Simulation summary

tetragonal CsRbMnHgF₆ (P4₂/mmc, #131) was studied in MACE-MPA-0+D3(BJ) (machine-learned potential), where its polycrystalline shear wave velocity equals 2.171 km s⁻¹ and its Debye temperature ΘD from the average sound velocity equals 277.1 K.
Within DFT-LDA, orthorhombic In₃AlP₃Sb (Amm2, #38) is found to have a polycrystalline shear wave velocity of 2.630 km s⁻¹ and a Debye temperature ΘD from the average sound velocity of 296.2 K.
Within SevenNet-0 (machine-learned potential), cubic TiCrC₂ (Fd-3m, #227) is found to have a polycrystalline shear wave velocity of 4.349 km s⁻¹ and a Debye temperature ΘD from the average sound velocity of 692.2 K.
orthorhombic Sn₂GeSiO₈ (Cmm2, #35) was studied in GGA-PBEsol, where its polycrystalline shear wave velocity equals 4.319 km s⁻¹ and its Debye temperature ΘD from the average sound velocity equals 657.5 K.